Computed values

| crystal | space group | functional | atomic volume [Å³/atom] |
|---|---|---|---|
| Sr2AlNbO6 | Fm-3m | HSE | 11.7 |